DFT results

amorphous In-Ga-Zn-O (In:Ga:Zn = 3:1:2), O atom (bonded to 2 In and 1 Zn at 1.88 to 2.07 Å), sample 4, generated by quenching, no defect introduced; r²SCAN with semicore states (remark: such values missed their lab check; a learned potential made the glass); ¹⁷O C_Q 5.05 MHz
amorphous In-Ga-Zn-O (In:Ga:Zn = 4:1:1), O atom (bonded to 4 In; 2.58 Å from the defect) at interstitial H (charge -1; as H on metal; nearest metals In at 1.9 Å, In at 2.0 Å, Ga at 2.8 Å, In at 3.0 Å and In at 3.1 Å); LAK on r²SCAN geometries (remark: such values missed their lab check; a learned potential made the glass; usually not the lowest form at this charge); ¹⁷O C_Q 1.53 MHz
amorphous In-Zn-O with In:Zn = 5:1, O atom (neighbours In at 2.02 Å (which has 5 O), In at 2.09 Å (5 O), In at 2.10 Å (3 O); 2.88 Å from the defect) at an O vacancy (charge 0; the missing O was bonded to 1 In and 2 Zn; nearest metals In at 1.7 Å, Zn at 1.7 Å, Zn at 2.6 Å, In at 3.5 Å and In at 3.6 Å); r2SCAN (remark: such values missed their lab check; a learned potential made the glass); ¹⁷O C_Q 5.48 MHz; asymmetry parameter η of the electric field gradient tensor 0.36
amorphous In-Ga-Zn-O (In:Ga:Zn = 2:3:1), O atom (bonded to 2 Ga and 1 Zn; to 1 In and 2 Ga without the defect; 3.13 Å from the defect) at an O vacancy holding one H (charge -1; as H on metal; the missing O was bonded to 2 In and 1 Ga; nearest metals Ga at 1.8 Å, In at 2.2 Å, In at 2.2 Å, Ga at 3.4 Å and In at 3.5 Å); HSE06 on r²SCAN geometries (remark: such values missed their lab check; a learned potential made the glass; it may ionize in a larger cell; metals trap two of the electrons, and in HSE06 such forms are almost never as stable as charge +1; includes a lasting rearrangement of the glass); ¹⁷O C_Q 5.73 MHz
amorphous In-Ga-Zn-O (In:Ga:Zn = 2:1:1), O atom (bonded to 1 In, 1 Ga and 1 Zn; 3.36 Å from the defect) at an O vacancy holding one H (charge -1; as H on metal; the missing O was bonded to 2 In and 2 Zn; nearest metals Zn at 1.5 Å, Zn at 2.1 Å, In at 2.5 Å, In at 2.5 Å and In at 2.9 Å); HSE06 on r²SCAN geometries (remark: such values missed their lab check; a learned potential made the glass; it may ionize in a larger cell; metals trap two of the electrons, and in HSE06 such forms are almost never as stable as charge +1; includes a lasting rearrangement of the glass); ¹⁷O C_Q 3.71 MHz
amorphous In-Ga-Zn-O (In:Ga:Zn = 2:1:2), O atom (bonded to 1 In, 1 Ga and 1 Zn; 2.68 Å from the defect) at an O vacancy holding one H (charge +1; as H on metal; the missing O was bonded to 3 In and 1 Zn; nearest metals Zn at 1.8 Å, In at 2.2 Å, In at 2.4 Å, In at 2.6 Å and In at 3.2 Å); LAK on r²SCAN geometries (remark: such values missed their lab check; a learned potential made the glass); ¹⁷O C_Q 4.62 MHz
amorphous In-Ga oxide (In:Ga = 1:1), O atom (bonded to 1 In and 2 Ga; 2.94 Å from the defect) at an O vacancy holding two H (charge 0; as two H on metals; the missing O was bonded to 1 In and 2 Ga; nearest metals Ga at 1.8 Å, In at 2.1 Å, Ga at 2.9 Å, Ga at 3.0 Å and Ga at 3.3 Å); HSE06 on r²SCAN geometries (remark: such values missed their lab check; a learned potential made the glass; includes a lasting rearrangement of the glass); ¹⁷O C_Q -4.04 MHz
amorphous Ga-Zn oxide (Ga:Zn = 1:5), O atom (bonded to 1 Ga and 2 Zn; 3.02 Å from the defect) at an O vacancy holding one H (charge -1; as H on metal; the missing O was bonded to 4 Zn; nearest metals Zn at 1.4 Å, Zn at 1.6 Å, Zn at 1.8 Å, Zn at 2.2 Å and Zn at 3.6 Å); r2SCAN (remark: such values missed their lab check; a learned potential made the glass; metals trap two of the electrons, and in HSE06 such forms are almost never as stable as charge +1; the sign means little, as η is near 1); ¹⁷O C_Q 3.42 MHz; asymmetry parameter η of the electric field gradient tensor 0.94
a-InGaZnO₄ obtained at a quenching rate of 3 K ps⁻¹, O atom (bonded to 2 In and 1 Ga; 3.82 Å from the defect) at an O vacancy (charge +2; the missing O was bonded to 1 Ga and 2 Zn; nearest metals Ga at 2.0 Å, Zn at 2.1 Å, Zn at 2.7 Å, Ga at 3.1 Å and Ga at 3.1 Å); r2SCAN (remark: such values missed their lab check; a learned potential made the glass; the structure isn't a minimum in HSE06; includes a lasting rearrangement of the glass); ¹⁷O C_Q 4.77 MHz; asymmetry parameter η of the electric field gradient tensor 0.12
amorphous In-Zn oxide (In:Zn = 1:3), O atom (of a hydroxyl; neighbours Zn at 2.16 Å (which has 4 O), In at 2.25 Å (5 O), Zn at 2.26 Å (5 O); H at 0.974 Å; 0.97 Å from the defect) at interstitial H (charge +1; as a hydroxyl; nearest metals Zn at 2.2 Å, Zn at 2.3 Å, In at 2.7 Å, In at 2.8 Å and Zn at 2.9 Å); HSE06 on r²SCAN geometries (remark: such values missed their lab check; a learned potential made the glass); ¹⁷O C_Q -5.54 MHz; asymmetry parameter η of the electric field gradient tensor 0.26
amorphous In-Ga-Zn-O (In:Ga:Zn = 3:2:1), O atom (bonded to 2 In, 1 Ga and 1 Zn at 1.78 to 2.47 Å), sample 2, generated by quenching, no defect introduced; HSE06 on r²SCAN geometries (remark: such values missed their lab check; a learned potential made the glass); ¹⁷O C_Q 4.61 MHz
amorphous In-Ga-Zn-O (In:Ga:Zn = 1:4:1), O atom (bonded to 2 Ga and 1 Zn at 1.82 to 1.96 Å), sample 1, generated by quenching, no defect introduced; r²SCAN with semicore states (remark: such values missed their lab check; a learned potential made the glass); ¹⁷O C_Q 5.41 MHz
amorphous In-Ga-Zn oxide (In:Ga:Zn = 1:1:2), O atom (bonded to 2 In, 1 Ga and 1 Zn at 1.90 to 2.27 Å), defect-free, quenched sample 5; r2SCAN (remark: such values missed their lab check; a learned potential made the glass); ¹⁷O C_Q 2.81 MHz; asymmetry parameter η of the electric field gradient tensor 0.89
amorphous In-Ga-Zn-O (In:Ga:Zn = 4:2:3), O atom (bonded to 2 In and 2 Zn at 1.97 to 2.18 Å), sample 6, generated by quenching, no defect introduced; LAK on r²SCAN geometries (remark: such values missed their lab check; a learned potential made the glass); ¹⁷O C_Q 2.13 MHz
amorphous In-Ga-Zn-O (In:Ga:Zn = 5:1:6), O atom (bonded to 2 In, 1 Ga and 1 Zn at 1.92 to 2.25 Å), sample 2, generated by quenching, no defect introduced; HSE06 on r²SCAN geometries (remark: such values missed their lab check; a learned potential made the glass; the sign means little, as η is near 1); ¹⁷O C_Q 2.96 MHz
amorphous In-Ga-Zn-O (In:Ga:Zn = 1:1:4), O atom (bonded to 2 Ga and 1 Zn; 2.90 Å from the defect) at an O vacancy holding one H (charge -1; as H on metal; the missing O was bonded to 1 In and 3 Zn; nearest metals Zn at 1.6 Å, Zn at 1.8 Å, In at 2.0 Å, Zn at 2.1 Å and Zn at 3.5 Å); r2SCAN (remark: such values missed their lab check; a learned potential made the glass; it may ionize in a larger cell; metals trap two of the electrons, and in HSE06 such forms are almost never as stable as charge +1); ¹⁷O C_Q 3.69 MHz; asymmetry parameter η of the electric field gradient tensor 0.44